Computed values

According to PET-OMat-S (machine-learned potential), MoMn2Si (No. 12) has an incompressibility of 256 GPa.
At the PBEsol level, Ti5Ga11 (P4mm) shows an incompressibility of 115 GPa.
At the SevenNet-0 (machine-learned potential) level, LiCuZnHfS4 (No. 16) shows an incompressibility of 53 GPa.
According to PBEsol, Be4CdTe5 (No. 119) has an incompressibility of 56 GPa.
At the PBEsol level, FeCo3Pd3 (No. 44) shows an incompressibility of 210 GPa.
According to PET-OMat-S (machine-learned potential), Pb5SnSeS5 (Pm) has an incompressibility of 43 GPa.
According to PBEsol, La6GaSn2 (No. 189) has an incompressibility of 51 GPa.
At the PET-OMat-S (machine-learned potential) level, ZrTaCoSi2 (No. 119) shows an incompressibility of 164 GPa.
At the MACE-MPA-0 (machine-learned potential) level, Ru3Rh4Co7 (No. 156) shows an incompressibility of 241 GPa.
At the r2SCAN level, WMoNbC3 (Pm) shows an incompressibility of 343 GPa.
According to PET-OMAD-S (machine-learned potential), Nb2As3 (No. 12) has an incompressibility of 86 GPa.
At the HSE06 level, ordered Hf0.5Zr0.5IrW (No. 44) shows an incompressibility of 255 GPa.